DFT results

When Br replacing Te (Br_Te) (next to 1 Ti and 2 Zr) in HfZr2TiTe8 (P2/m, #10) (1 out of 16) is calculated with HSE06+D3(BJ), the density of states within about 0.4 eV of the Fermi level is 0.282 states/eV per atom.
When Mn replacing Ru (Mn_Ru) in Ba3Ru2NiO9 (P-3m1, #164) (1 out of 4) is calculated with optB88-vdW (remark: not the ground state), the density of states within about 0.4 eV of the Fermi level is 0.450 states/eV per atom, the spin polarisation near the Fermi level is 29.66 %, the net spin moment of the cell is 14.1 μB and the largest spin moment on one atom is 2.562 μB.